Calculated properties

- LuCo (Cmcm, orthorhombic): DFT-r2SCAN volume 18.4 Å³/atom
- Hf<sub>5</sub>CrMn<sub>6</sub> (Immm, orthorhombic): MACE-MPA-0 (machine-learned potential) (remark: without LO-TO splitting) highest zone-center phonon 211 cm-1